Computed values

Formula; Space group; Case; Method; Remark; Result
Janus 2H MoSSe monolayer (no substrate) with substitutional Mo_Se; -; -; rev-vdW-DF2; not checked against measurements; formation energy when neutral (from bcc Mo and solid Se) 4.89 eV
the Σ3 (22-1)/(001)[1-10] asymmetric tilt grain boundary in rock-salt ZrN; -; -; DFT (r2SCAN); "not checked against measurements; a lower structure may exist"; work of separation to the crystal's plain, relaxed faces 2.40 J/m²
a-Si:H with 10 at.% H (H12Si108 model); -; reaction Si-Si + H2O → Si-OH + H-Si of one molecule with one Si-Si bond, averaged over 3 representative bonds; rev-vdW-DF2 on r2SCAN+rVV10 geometries; "the same calculation in r2SCAN+rVV10 missed its lab check on reaction energies; a learned potential made the glass; some cells of the glass have a lower form; many such bonds gave no path"; reaction energy (from the free gas and the empty glass, negative if favourable) 0.72 eV
alpha-titanium; -; grain-boundary-free, perfectly rough surfaces (p = 0), orientationally averaged; PBEsol + a Boltzmann size-effect model; "not checked against measurements; the lattice has imaginary phonons at 295 K in one or more functionals"; "square-wire resistivity at 295 K (5 nm wide) 70.6 μΩ cm; square-wire resistivity at 295 K (10 nm wide) 59.0 μΩ cm; square-wire resistivity at 295 K (20 nm wide) 53.4 μΩ cm; square-wire resistivity at 295 K (50 nm wide) 50.3 μΩ cm"
wurtzite GaN; P63mc; O on N's site, charge +1, no free-carrier scattering, 1e20 defects/cm³; PBEsol (partly with r2SCAN force constants) + T-matrix and Boltzmann transport; "the same calculation in r2SCAN missed its lab check on dopants that give free carriers; the defect's scattering is probably a little low"; "mean phonon-defect scattering rate from the force-constant change alone (1 THz) 0.0051 ns⁻¹; mean phonon-defect scattering rate from the force-constant change alone (1.5 THz) 0.030 ns⁻¹; mean phonon-defect scattering rate from the force-constant change alone (2 THz) 0.11 ns⁻¹; mean phonon-defect scattering rate from the force-constant change alone (3 THz) 1.0 ns⁻¹; mean phonon-defect scattering rate from the force-constant change alone (4 THz) 12 ns⁻¹; mean phonon-defect scattering rate from the force-constant change alone (6 THz) 16 ns⁻¹"
gas-phase reaction BH2OH → BHOH + H; -; -; ωB97M(2)//PBE0-D3(BJ); not checked against measurements; reaction enthalpy at 298 K 436.2 kJ/mol
cubic diamond (carbon); -; N–H defect pair (N_C–H_i), charge +1, spin 1/2, about C3v symmetry, nucleus: C with 4 C at 1.48 to 1.55 Å, 1.48 Å from the atom with the most spin, mean of 3 alike; hybrid DFT (HSE06); -; "principal ¹³C hyperfine value (smallest in size) -14.5 MHz; principal ¹³C hyperfine value (middle in size) -19.8 MHz; principal ¹³C hyperfine value (largest in size) -21.6 MHz; core-polarization part of the isotropic ¹³C hyperfine coupling 0.68 MHz"
N2 on clean NiSi(010) (Pnma setting, b the shortest axis); -; molecularly adsorbed at 0.89 per nm²; r2SCAN+rVV10; "not checked against measurements; the thin slab distorts; the surface is metastable, as it has a lower form"; adsorption energy (negative if bound) -0.55 eV
the reaction CO2* → CO* + O* on Rh(111) precovered with 6.0 O per nm²; -; 1.01 nm² cell; harmonic transition-state theory on rev-vdW-DF2; "this method missed its lab check on clean surfaces' barriers; the barrier may be too high, as the path starts above the reactants' lowest state"; "log10 of the forward rate constant in s⁻¹ (200 °C) -2.3; log10 of the forward rate constant in s⁻¹ (300 °C) 0.0; log10 of the forward rate constant in s⁻¹ (400 °C) 1.7; log10 of the backward rate constant in s⁻¹ (300 °C, per site at unit coverages) 0.5; log10 of the reaction probability per collision from the gas (300 °C, if the layer doesn't block it) -12.1"
otherwise clean Si(001)-2×1, with one Sn atom as the first atom's partner in its dimer; -; reaction H* + H* → H2(g) (recombinative desorption) at neighbouring atoms of two dimers in one row (Si-H and Si-H), 2.36 nm² cell; transition-state theory on rev-vdW-DF2//r2SCAN+rVV10; r2SCAN+rVV10 missed its lab check on barriers; "log10 of the rate constant of crossing the barrier in s⁻¹ (400 °C) -0.1; log10 of the rate constant of crossing the barrier in s⁻¹ (600 °C) 3.0; log10 of the rate constant of crossing the barrier in s⁻¹ (800 °C) 4.9; log10 of the rate constant of crossing the barrier in s⁻¹ (1000 °C) 6.2"
CH3OH* dissociation to CH2OH* + H* on F/Mo(110) with 10.7 F atoms/nm²; -; surface cell area 1.12 nm²; rev-vdW-DF2; "the layer has a lower arrangement that the search missed; the barrier may be too high, as the path starts above the reactants' lowest state; counts from the reactant's rearranged layer; the top may be too high, as its layer is in a higher form than the reactant's"; "C-H distance in the transition state (breaking bond) 1.54 Å; magnitude of the transition state's imaginary frequency (rigid slab) 952 cm-1; net Bader charge on the adsorbate in the transition state -0.25 e; zero-point correction to the forward barrier -0.18 eV"
amorphous InGaZnO4 (cooled at 3 K/ps); -; "In atom (bonded to 5 O; to 6 O without the defect; 2.61 Å from the defect) at an O vacancy holding one H (charge +1; as H on metal; the missing O was bonded to 1 In, 1 Ga and 2 Zn; nearest metals Ga at 1.9 Å, Zn at 2.1 Å, Zn at 2.5 Å, In at 2.6 Å and Ga at 3.5 Å)"; HSE06 on r2SCAN geometries; "such values missed their lab check, which had only other elements; a learned potential made the glass"; quadrupole coupling C_Q of ¹¹⁵In -475 MHz
Al(C2H5)F2/NiAl(110) with mixed Al/Ni termination; -; -; rev-vdW-DF2; this method missed its lab check; "adsorption energy (negative if bound) -1.82 eV; formation energy (against Al(s), CH4(g), HF(g) and H2(g)) -3.08 eV"
pristine Cu2O(111); -; "Cl atom (in Cl3Hf; bonded to Hf) of the adsorbed product of the step HfCl4 → HfCl3* + Cl*, 0.81 nm⁻² coverage"; r2SCAN ΔSCF on r2SCAN+rVV10 geometries; "not checked against measurements; another termination may be more stable; the surface is metastable, as it has a lower form; the product may have lower forms"; initial-state part of the Cl 2p3/2 shift (relative to Cl bonded to Hf in gaseous HfCl4) -1.23 eV
parallel bilayer InSe sliding from the AbbA BccB to the AbbA CaaC configuration; -; biaxial strain of +1%, stacking sequence read from the bottom up, capital letters denote anions; DFT (LDA); not checked against measurements; "lattice constant (fixed at the lone layer's with this strain) 3.991 Å; change in the electrostatic potential step (vacuum above minus below) 15.6 mV; switchable 2D polarization (half the magnitude of the change in the vertical dipole per area) 0.069 pC/m; sliding barrier 23.04 meV per unit cell; sliding barrier per area 1.670 meV/Å²; peak interlayer shear stress 370 MPa"
gaseous RuCpEt; -; name: (cyclopentadienyl)(ethyl)ruthenium; B2GP-PLYP-D3(BJ)//ωB97X-D3(BJ); not checked against measurements; "vertical ionization energy 6.87 eV; adiabatic ionization energy 6.55 eV; vertical electron affinity 0.26 eV; adiabatic electron affinity 0.46 eV; anion vertical detachment energy 0.65 eV"
amorphous indium zinc oxide with an atomic In:Zn ratio of 1:2; -; "O atom (bonded to 1 In and 3 Zn; 3.62 Å from the defect) at interstitial H (charge +1; as a hydroxyl; nearest metals Zn at 2.5 Å, In at 2.5 Å, In at 2.7 Å, In at 2.7 Å and In at 2.8 Å)"; DFT (r2SCAN); "such values missed their lab check; a learned potential made the glass"; "quadrupole coupling C_Q of ¹⁷O -4.36 MHz; field-gradient asymmetry η 0.56"
L12 scandium trialuminide; Pm-3m; Pd incorporated on the Al sublattice (Pd_Al); DFT-PBEsol; not checked against measurements; "change in formation energy at a hydrostatic volume change of -1.5% -14 meV; change in formation energy at a hydrostatic volume change of +1.5% 14 meV; change in formation energy at -2% biaxial strain in the (001) plane in the most favourable orientation -60 meV; change in formation energy at +2% biaxial strain in the (001) plane in the most favourable orientation -22 meV; change in formation energy at -1% strain under uniaxial stress along [100] in the most favourable orientation -28 meV; change in formation energy at +1% strain under uniaxial stress along [100] in the most favourable orientation -5 meV"
polar orthorhombic (Pca21) Hf0.5Zr0.5O2 with La on 6.25% of the cation sites, Ti on 3.12% of the cation sites and compensating vacancies on 1.56% of the O sites; -; stress-free, one quasi-random Zr15Hf14La2TiO63 cell, single domain, axis 1 the long one and 3 along the polarization as counted from fluorite; DFT (LDA); not checked against measurements; "elastic constant C11 370 GPa; elastic constant C22 375 GPa; elastic constant C33 362 GPa; elastic constant C23 130 GPa; elastic constant C13 126 GPa; elastic constant C12 153 GPa"
gas-phase dissociative electron attachment e⁻ + SH(NEt2) → S(NEt2)⁻ + H; -; -; ωB97M-V//ωB97X-D3(BJ); not checked against measurements; thermochemical threshold energy at 0 K 1.66 eV
beta-Si3N4; P63/m; O on N's site, charge -2, spin 1/2, on the N site with 3 Si at a mean 1.74 Å, about C1 symmetry, nucleus: N with 3 Si at 1.73 to 1.78 Å, 1.78 Å from the atom with the most spin; r2SCAN on HSE06 geometries; this charge is never the stable one; "quadrupole coupling eQVzz/h of ¹⁴N -2.10 MHz; net spin on the atom (in its Voronoi cell) 0.060 electrons"
substitutional Cl on one Si site 5.1 Å below the Si-terminated PtSi(011) surface; -; indexed with b < a < c; rev-vdW-DF2; -; "height of Cl above the clean surface's top atoms -5.04 Å; displacement of Cl from the lattice site 0.45 Å; distance from Cl to the nearest Pt 2.54 Å; Bader charge of Cl -0.40 e; largest displacement of a host atom 0.66 Å"
silanol-terminated SiO2(101) in the α-cristobalite structure, α_OH = 4.9 OH/nm² (single silanols only); -; "reaction O-Mg(C5H5)* + NH3 → O-Mg(NH2)* + CpH (co-reactant's ligand exchange; following O-H* + MgCp2 → O-Mg(C5H5)* + CpH; the grafted Mg is bonded to one O and one OH of the surface), 1.63 nm² surface cell"; ωB97M-V//r2SCAN+rVV10; "r2SCAN+rVV10 missed its lab check on barriers; other bonds change too"; reverse barrier (from the adsorbed products) 1.81 eV
wurtzite Al0.83Sc0.17N with In on 4.17% of the cation sites; -; stress-free, one quasi-random Al38Sc8In2N48 cell; DFT (r2SCAN); -; "static permittivity perpendicular to c (at fixed strain) 8.82; static permittivity along c (at fixed strain) 10.93"